Simulation summary

HSE06 run on extra O atom at an interstitial site near the amorphous HfO2/amorphous InGaZnO4 interface, 0.8 Å inside amorphous HfO2 from interface 2, 1×Hf + 1×In + 1×O bonding in charge state 0, 3×Hf + 1×In in charge state -2 (remark: one site in one model; a metastable level; this method missed its lab check; includes rebonding) finished: mass-weighted displacement ΔQ between the charge states (0/-1) = 5.4 amu^½ Å